DFT results

amorphous InGaZnO4 (cooled at 3 K/ps), O atom (neighbours Ga at 1.81 Å (which has 4 O), Ga at 1.82 Å (4 O), Zn at 2.01 Å (5 O)), defect-free, quenched sample 6, 1 eV broadening, energy scale calibrated to ZnO's measured peak | r²SCAN with a full core hole (remark: not checked against measurements; a learned potential made the glass) | O K-edge absorption intensity at the top of peak 1 of 2 (as a cross section): 1.23 Mb | absolute height of the 2nd of 2 peaks in the oxygen K-edge absorption spectrum: 0.51 Mb
NbN in Fm-3m, no. 225, tensile axis [111], superimposed isotropic tension held at 2 GPa, remaining stresses relaxed, with the hydrostatically expanded crystal as the stress and strain reference | r²SCAN (remark: in r2SCAN the structure is unstable, or nearly so, even before it's strained) | true axial stress σt under 30% tensile strain: 70.5 GPa | true axial stress σt under 32.5% tensile strain: 76.7 GPa | true axial stress σt under 35% tensile strain: 82.4 GPa | true axial stress σt under 37.5% tensile strain: 87.4 GPa | true axial stress σt under 40% tensile strain: 91.6 GPa | true axial stress σt under 42.5% tensile strain: 94.9 GPa
HfO2 in Pca21, F on O's site next to Ti on Hf's site, charge 0, spin 1/2, on the O site with 3 Hf at a mean 2.10 Å, about C1 symmetry | DD-PBE0 on HSE06 geometries (remark: the electron may be partly the host's own) | spin population summed over all F atoms: 0.01 electrons | spin population summed over all Hf atoms: 0.01 electrons | spin population summed over all O atoms: 0.06 electrons | spin population summed over all Ti atoms: 0.91 electrons
amorphous Ga-Zn oxide (Ga:Zn = 1:1), Ga atom (neighbours O at 1.83, 1.85, 1.86 and 1.88 Å; nearest metal Zn at 3.01 Å; 6.36 Å from the defect) at an O vacancy holding one H (charge 0; as H on metal; the missing O was bonded to 2 Ga and 2 Zn; nearest metals Zn at 1.8 Å, Ga at 2.1 Å, Zn at 2.6 Å, Ga at 2.8 Å and Zn at 3.1 Å) | LAK on r²SCAN geometries (remark: not checked against measurements; a learned potential made the glass; it may ionize in a larger cell; the isotropic part lacks core polarization; this form is never the stable one in HSE06) | A_iso(⁶⁹Ga): 65.8 MHz | smallest-magnitude principal value of the ⁶⁹Ga hyperfine tensor: 65.3 MHz | ⁶⁹Ga hyperfine principal value (intermediate in magnitude): 65.8 MHz | largest-magnitude principal value of the ⁶⁹Ga hyperfine tensor: 66.2 MHz
HCl adsorbed on the Ru(0001) surface precovered with 5.9 × 10^14 Cl atoms/cm², 1.02 nm² surface supercell | r²SCAN+rVV10//rev-vdW-DF2 (remark: the same calculation in rev-vdW-DF2 missed its lab check on clean surfaces) | surface binding energy of the adsorbate, Eb (negative if bound): -0.66 eV
W diffusion along the coincidence interface of Mo(001) with TiN(001), surface cell ratio 8:9, misorientation 45°, ε1 = -0.7% and ε2 = -0.7% in TiN | RPBE (remark: the same calculation in r2SCAN missed its lab check; an idealized interface) | diffusion barrier of the W_MoV_Mo pair along [010]: 1.85 eV | diffusion barrier of the W_MoV_Mo pair along [-100]: 1.85 eV | W interstitial/interstitialcy migration energy, [010] direction: 1.85 eV | W interstitial/interstitialcy migration energy, [-100] direction: 1.85 eV
monoclinic ZrO2, carbon–carbon complex (C_{O}–C_{O}), charge -1, spin 1/2, on the O site with 4 Zr at a mean 2.21 Å and the O site with 3 Zr at a mean 2.09 Å, about C1 symmetry, nucleus: Zr with 5 O at 2.04 to 2.51 Å and 2 C at 2.14 to 2.18 Å, 2.18 Å from the atom with the most spin | PBEsol on HSE06 geometries (remark: this charge is never the stable one) | atomic spin population (Voronoi partitioning): 0.023 electrons
GaN (P63mc) at a doping level of 1.2×10²¹ cm⁻³ (2.78% substitution of N by As), without spin-orbit coupling, periodic arrangement of neutral dopant atoms, undoped bulk r2SCAN cell dimensions | r²SCAN (remark: not checked against measurements; the valence band edge is ill-defined) | change in energy with doping of the lowest level arising from valence band edge splitting: -0.192 eV | VBM spectral weight (lowest split component): 60 % | doping shift ΔEv of the second-lowest-energy component of the split VB edge: 0.541 eV | second-lowest-sublevel spectral weight of the split valence band edge Ev: 35 %
C-type Y2O3, titanium-for-yttrium substitution, Y site with 6 O ligands, mean bond length 2.28 Å, net spin moment 1 μB when the charge is +2 and 0 μB when it is +1, metastable geometry at charge +1 | HISS (remark: the host itself traps this carrier about as well; this method missed its lab check) | ε(1+/2+) − Ev: 0.90 eV | Ec − ε(1+/2+): 5.52 eV
diamond cubic Si in Fd-3m, Cd on Si's site, net spin 3 μB at charge +1 and 2 μB at charge 0 | DD-r²SCAN (remark: the spin is unsure) | ΔQ (+1/0): 1.40 amu^½ Å | max. atomic displacement, +1/0: 0.09 Å
(Ti, C)-codoped zb-Al0.75Sc0.25N (Ti on 8.33% of cation sites, C on 8.33% of anion sites), fully relaxed, single Al32Sc12Ti4C4N44 SQS | HSE06 on r²SCAN+rVV10 geometries (remark: not checked against measurements) | total energy difference with respect to the wurtzite phase: 123.2 meV per formula unit
wurtzite ZnO, calcium-for-zinc substitution | DD-RSH-CAM (remark: this charge state isn't settled) | dNN(Ca–O) at q = +2: 2.12 Å | off-center displacement of Ca (charge state +2): 0.80 Å
aqueous reaction of HF with the Si model cluster SiH3-SiH3 that cleaves its Si–Si bond, 1 further explicit water, etchant at 1 mol/L, direct path with no adduct | LC-ωPBE-D3(BJ)/SMD//B3LYP-D4 (remark: this method missed its lab check) | G_rel of the reactant complex (RC) at 25 °C, with the infinitely separated reactants set to zero: 27.0 kJ/mol | G_rel of the product complex (25 °C, reference: infinitely separated reactants): -54.2 kJ/mol
amorphous In-Ga-Zn oxide (In:Ga:Zn = 2:1:3), O atom (bonded to 1 In, 1 Ga and 2 Zn; 3.07 Å from the defect) at an O vacancy (charge +2; the missing O was bonded to 2 In and 1 Zn; nearest metals In at 2.3 Å, In at 2.5 Å, Zn at 2.8 Å, Ga at 2.9 Å and Ga at 3.0 Å) | r²SCAN (remark: not checked against measurements; a learned potential made the glass; without the cell's charged background, about 0.2 eV higher per unit of positive charge; with the core hole its sign may differ) | O 1s BE shift (initial state only) vs. mean O BE of the defect-free film: 0.77 eV | initial-state chemical shift of the O 1s XPS binding energy from the same atom's defect-free value: 0.20 eV
the gas-phase protolysis WO2Cl2 + CH3CH(CH3)OH → WO2(CH3CH(CH3)O)Cl + HCl | PBE0-D3(BJ)//ωB97X-D3(BJ) (remark: the same calculation in ωB97M-V missed its lab check on transition metals' reaction enthalpies) | ΔH of reaction at 298 K: -7.4 kJ/mol
polar Pca2₁ ZrO2 containing Ga on 6.25% of cation sites together with compensating O-site vacancies on 1.56% of O sites, (001)-oriented film at +3% biaxial strain, single Zr30Ga2O63 special quasirandom structure, lowest unconstrained polarization-switching path found for 32 formula units | r²SCAN+rVV10 (remark: the polar phase is strongly distorted) | volume per cation at the transition state: 35.21 Å3 | theoretical bandgap energy (at the transition state): 3.98 eV
an extra Sb atom in amorphous W39Si23N38, relaxed from the largest voids, mean over sites | r²SCAN (remark: not checked against measurements; a learned potential made the glass; the glass settled further at some sites) | solution energy with bulk antimony as the reference state: 1.50 eV
HfZrO4 in Pc, no. 7, yttrium–hydrogen complex (Y_{Hf}–H_{i}), polar orthorhombic phase, Hf and Zr in alternate (001) planes, charge -1, spin 1/2, about C1 symmetry, nucleus: O with 1 H at 1.02 Å, 1 Hf at 2.11 Å, 1 Zr at 2.24 Å and 1 Y at 2.38 Å, 3.44 Å from the atom with the most spin | HSE (remark: this charge is never the stable one) | oxygen-17 hyperfine interaction tensor eigenvalue closest to zero: -74.8 MHz | ¹⁷O HFC principal value Aii (second largest in magnitude): -75.0 MHz | oxygen-17 hyperfine interaction tensor eigenvalue farthest from zero: -109 MHz | core contribution to the ¹⁷O Fermi contact term: 8.21 MHz
luzonite-type Ga3AlAs4, potassium-for-gallium substitution, atomically ordered alloy | r²SCAN with HSE06 band edges (remark: such peaks were too low in GaN) | peak emission energy Eem for hole capture at charge -2 (if radiative): 0.67 eV
AlAs (F-43m) with 6.25% of the As atoms replaced by Se (1.4×10²¹ cm⁻³), without spin-orbit coupling, periodic arrangement of neutral dopant atoms, undoped bulk r2SCAN cell dimensions | HSE06 on r²SCAN geometries (remark: not checked against measurements) | Fermi energy measured from the bottom of the conduction band: 0.499 eV
PtSi in Pnma, free-standing 1.79 nm thick (001) film, 24 atomic layers, both faces Si-terminated and cut 0.66 Å above the next Pt layer, 300 K, current along [010] | PBEsol on rescaled r²SCAN geometries (remark: not checked against measurements) | ballistic electrical conductance per unit width with a rigid -0.2 eV shift of the Fermi level: 11.7 G₀/nm | ballistic electrical conductance per unit width with a rigid -0.1 eV shift of the Fermi level: 11.2 G₀/nm | ballistic electrical conductance per unit width with a rigid +0.1 eV shift of the Fermi level: 9.96 G₀/nm | ballistic electrical conductance per unit width with a rigid +0.2 eV shift of the Fermi level: 9.91 G₀/nm
reaction Ru(acac)2(CO)2* → Ru(CH3C(O)CC(CH3)O)(acac)(CO)2* + H* on Al-terminated RuAl(100) precovered with 11.2 H per nm², 1.61 nm² cell, acac: acetylacetonate | harmonic transition-state theory on rev-vdW-DF2 (remark: this method missed its lab check on clean surfaces' barriers; the barrier may be far too high, as the path may not begin at the reactant's lowest pose; may be too fast, as any rise to the separated fragments isn't counted) | log10 k_fwd (s⁻¹) at 200 °C: -7.2 | log10 k_fwd (s⁻¹) at 300 °C: -3.6 | log10 k_fwd (s⁻¹) at 400 °C: -1.1
SiO2/GaN(1-100), O vacancy (charge 0; 4.3 Å into the amorphous SiO2 from the interface; nearest its centre are Si at 1.2 Å, Si at 1.3 Å and O at 2.2 Å) in a stack | PBEsol on HSE06 geometries (remark: atoms' shifts narrowly missed their lab check; one small model of the interface) | defect-induced initial-state O 1s CLS of a single atom at 3.5 Å from the centre of the defect: -0.05 eV | defect-induced initial-state O 1s CLS of a single atom at 3.6 Å from the centre of the defect: -0.05 eV
(2×1) Ge(100) with one hydrogen atom chemisorbed on each atom of the surface dimers, etch step (*Ge)2(*GeH)Ge• + CH2F2(g) → (*Ge)2(*GeH)GeF + CH2F(g) (the dangling bond taking F from CH2F2), 1.28 nm² supercell | r²SCAN+rVV10 (remark: its k-points omit Γ, so the gap may be too wide) | lowest unoccupied eigenvalue of the reacted slab, referenced to the vacuum level, with no gas-phase products present: -3.83 eV